DFT results

r2SCAN meta-GGA gives CuGe$_{12}$Si$_{16}$P$_{3}$ (P1) a net spin moment of 0.0 Bohr magnetons per atom.
r2SCAN meta-GGA gives a (11$\bar{2}$2) slab of TaW$_{3}$N$_{6}$ (P6$_{3}$/mcm) a specific surface energy of 2.4 J/m2.